Computed values

## In-Ga-Zn oxide (amorphous, 1:3:6 metal atomic ratio), O atom (neighbours Ga at 1.88 Å (which has 5 O), Zn at 2.00 Å (4 O), In at 2.11 Å (5 O); 2.81 Å from the defect) at interstitial H (charge -1; as H on metal; nearest metals Zn at 1.7 Å, In at 1.9 Å, Zn at 2.8 Å, Zn at 2.9 Å and Zn at 3.2 Å)
HSE06 ΔSCF on r2SCAN geometries results
remark: not checked against measurements; a learned potential made the glass; usually not the lowest form at this charge; without the cell's charged background, about 0.2 eV higher per unit of positive charge
core-level O 1s binding-energy shift (relative to its element's mean in the defect-free film): -0.71 eV

## non-crystalline HfO2 confined between the (001) faces of two Ti3AlC electrodes, O atom (bonded to 1 Al at 1.96 Å, 2 Hf at 2.12 to 2.16 Å and 1 Ti at 2.54 Å; 1.8 Å into the amorphous HfO2 from the electrode's outer plane) in a stack
r2SCAN ΔSCF results
remark: atoms' shifts narrowly missed their lab check; one small model of the interface; the stack's own moments are left out; the shift's zero is unsure by a few tenths of an eV
core-level O 1s binding-energy shift (relative to the mean line 3 to 5.5 Å from the metal in the amorphous HfO2): -0.27 eV

## bare TiN(100) surface, O atom (bonded to H and C; donating an H bond to N) of intact adsorbed acetic acid, adsorbed at an areal density of 0.86/nm²
r2SCAN ΔSCF on r2SCAN+rVV10 geometries results
remark: not checked against measurements; the hole is probably overscreened in this small cell
core-level O 1s binding-energy shift (relative to O bonded to H and C in gaseous AcOH, after adding the adsorbate-free surface's work function): -3.65 eV
final-state (screening) part of the O 1s shift (relative to O bonded to H and C in gaseous AcOH, after adding the adsorbate-free surface's work function): -3.34 eV

## cubic In2O3, Si on the In site paired with an O self-interstitial (Si_{In}–O_{i}), charge -1, on the In site with 6 O at 2.13 to 2.23 Å, atom: O with 1 Si at 1.63 Å and 3 In at 2.15 to 2.37 Å, part of the defect
HSE06 ΔSCF on r2SCAN geometries results
remark: such values missed their lab check
core-level O 1s binding-energy shift (relative to the perfect crystal): -0.04 eV

## Mo(110)-(2×1)-O (θ = 1/2, 3-fold hollow sites), O atom (bonded to S) of intact adsorbed MeSO3H, adsorbed at an areal density of 0.89/nm²
PBEsol ΔSCF on r2SCAN+rVV10 geometries results
remark: not checked against measurements; at best metastable, as a reacted form is lower
core-level O 1s binding-energy shift (relative to O bonded to S in gaseous MeSO3H, after adding the adsorbate-free surface's work function): -1.10 eV

## In-Ga-Zn oxide (amorphous, 1:4:1 metal atomic ratio), O atom (of a hydroxyl; neighbours Ga at 1.87 Å (which has 4 O), Ga at 2.11 Å (6 O), Ga at 2.22 Å (5 O); H at 1.008 Å; 1.01 Å from the defect) at an O vacancy holding two H (charge +2; as one H on metal and a hydroxyl; the missing O was bonded to 1 In and 2 Ga; nearest metals Ga at 1.6 Å, Ga at 2.0 Å, In at 2.6 Å, Ga at 3.2 Å and Ga at 3.3 Å)
r2SCAN ΔSCF results
remark: a learned potential made the glass; without the cell's charged background, about 0.2 eV higher per unit of positive charge
core-level O 1s binding-energy shift (relative to its element's mean in the defect-free film): 1.27 eV

## In-Ga-Zn oxide (amorphous, 5:1:6 metal atomic ratio), O atom (neighbours Zn at 1.97 Å (which has 5 O), In at 2.04 Å (6 O), In at 2.15 Å (5 O), Zn at 2.41 Å (5 O)), defect-free, melt-quenched sample 4
HSE06 ΔSCF on r2SCAN geometries results
remark: not checked against measurements; a learned potential made the glass
core-level O 1s binding-energy shift (relative to its element's mean in the defect-free film): 0.00 eV

## non-crystalline Ga2O3, O atom (neighbours Ga at 1.92 Å (which has 4 O), Ga at 1.99 Å (5 O), Ga at 2.02 Å (5 O); 2.51 Å from the defect) at interstitial H (charge -1; as H on metal; nearest metals Ga at 1.7 Å, Ga at 1.8 Å, Ga at 2.6 Å, Ga at 3.2 Å and Ga at 3.4 Å)
HSE06 ΔSCF on r2SCAN geometries results
remark: not checked against measurements; a learned potential made the glass; usually not the lowest form at this charge; without the cell's charged background, about 0.2 eV higher per unit of positive charge
core-level O 1s binding-energy shift (relative to its element's mean in the defect-free film): -1.44 eV

## wurtzite BeO, F on the O site paired with an O vacancy (F_{O}–V_{O}), charge +1, atom: O with 4 Be at 1.59 to 1.67 Å, 2.7 Å from the defect
HSE06 ΔSCF on r2SCAN geometries results
remark: such values missed their lab check
core-level O 1s binding-energy shift (relative to the perfect crystal): 0.69 eV

## a-In-Zn-O (cation ratio In:Zn = 5:1), O atom (neighbours In at 2.06 Å (which has 5 O), In at 2.10 Å (5 O), In at 2.18 Å (5 O)), defect-free, melt-quenched sample 2
LAK ΔSCF on r2SCAN geometries results
remark: not checked against measurements; a learned potential made the glass
core-level O 1s binding-energy shift (relative to its element's mean in the defect-free film): -0.22 eV

## a-InGaZnO4 cooled at a rate of 270 × 10¹² K/s, O atom (of those within 4 Å) whose 1s level changes most at an O vacancy holding two H (charge 0)
LAK ΔSCF on r2SCAN geometries results
remark: not checked against measurements; a learned potential made the glass; some sites include a lasting rearrangement of the glass
core-level O 1s binding-energy shift (relative to its element's mean in the defect-free film, mean over 8 sites): 0.18 eV
core-level O 1s binding-energy shift (relative to its element's mean in the defect-free film, lowest of 8 sites): -0.79 eV
core-level O 1s binding-energy shift (relative to its element's mean in the defect-free film, highest of 8 sites): 0.64 eV
scatter (1σ) of the core-level O 1s binding-energy shift (over 8 sites): 0.48 eV

## orthorhombic Hf0.5Zr0.5O2(100) on amorphous SiO2, O atom (bonded to 2 Hf at 2.02 to 2.37 Å and 1 Zr at 2.05 Å; 4.2 Å from the defect's centre; 2.9 Å into the orthorhombic Hf0.5Zr0.5O2 from the interface) at interstitial H (charge -1; 4.1 Å into the orthorhombic Hf0.5Zr0.5O2 from the interface) in a stack
HSE06 ΔSCF results
remark: atoms' shifts narrowly missed their lab check; one small model of the interface; the alloy is an ordered stand-in
core-level O 1s binding-energy shift (relative to the same atom without the defect): -0.06 eV